Computed values

[hybrid DFT (HSE06)] rhombohedral ordered Hg0.2Zn0.8Te [R3m], uniaxial strain ε = +1.5% along [1-100]: mean lateral strain ε_lat = -0.413 %
[DFT-PBEsol] monoclinic Rb2WO2F4 [C2/m] (remark: without LO-TO splitting): ω_max(Γ) = 850 cm⁻¹